Simulation summary

Ga dangling bond (backed by three N) after O addition, near the interface of SiO$_{2}$ on the polar faces of GaN, 0.7 Å into the GaN from its (0001) gallium-face interface with SiO$_{2}$ (interface 1) / HISS (remark: one site in one model; the site was built around H, so may be tight; a lower structure may be missing; the passivant also bonds to other atoms; not checked against measurements) / binding energy (positive if bound) relative to a free O atom (charge +1 before and after) 1.84 eV / binding energy (positive if bound) relative to a free O atom (charge 0 before and after) 4.01 eV / binding energy (positive if bound) relative to a free O atom (charge -1 before and after) 6.84 eV / binding energy (positive if bound) relative to a free O atom (Fermi level at the VBM of GaN) 1.84 eV / binding energy (positive if bound) relative to a free O atom (Fermi level at mid-gap of GaN) 3.00 eV / binding energy (positive if bound) relative to a free O atom (Fermi level at the CBM of GaN) 6.48 eV
N vacancy plus O close to the interface between Al$_{2}$O$_{3}$ and the (0001) face of GaN, 1.5 Å into the GaN from its (0001) gallium-face interface with Al$_{2}$O$_{3}$ (interface 1) / HSE06 hybrid DFT (remark: one site in one model; the defect moves or rebonds away from this site; includes a wider rearrangement of the stack; a lower state of another sort isn't counted; not checked against measurements) / binding energy (positive if bound) relative to a free O atom (Fermi level at the VBM of GaN) 3.75 eV
a Si dangling bond (backed by three N) with added O near the interface of Si3N4 on the polar faces of GaN, 1.0 Å into the amorphous Si3N4 from interface 2, the N face, (000-1), of GaN against Si3N4 / HSE06 hybrid DFT (remark: one site in one model; the site was built around H, so may be tight; a lower structure may be missing; the passivant also bonds to other atoms; its rebonding leaves an atom further out short of a bond; not checked against measurements) / binding energy (positive if bound) relative to a free O atom (charge +1 before and after) 5.16 eV / binding energy (positive if bound) relative to a free O atom (Fermi level at the VBM of GaN) 5.16 eV / binding energy (positive if bound) relative to a free O atom (Fermi level at mid-gap of GaN) 5.16 eV
an N vacancy with added O near the interface of Si2N2O on Si(001), 0.2 Å into the Si from interface 1 / HISS (remark: one site in one model; the defect moves or rebonds away from this site; not checked against measurements) / binding energy (positive if bound) relative to a free O atom (charge +1 before and after) 8.01 eV / binding energy (positive if bound) relative to a free O atom (Fermi level at the VBM of Si) 8.01 eV / binding energy (positive if bound) relative to a free O atom (Fermi level at mid-gap of Si) 8.01 eV
a regular Si-Si bond with added O near the interface of SiO2 on Si0.5Ge0.5(001) strained to Si, 1.6 Å into the Si0.5Ge0.5 from interface 1 / r2SCAN meta-GGA (remark: one site in one model; not checked against measurements) / binding energy (positive if bound) relative to a free O atom (charge 0 before and after) 7.35 eV / binding energy (positive if bound) relative to a free O atom (Fermi level at the VBM of Si0.5Ge0.5) 7.35 eV / binding energy (positive if bound) relative to a free O atom (Fermi level at mid-gap of Si0.5Ge0.5) 7.35 eV / binding energy (positive if bound) relative to a free O atom (Fermi level at the CBM of Si0.5Ge0.5) 7.35 eV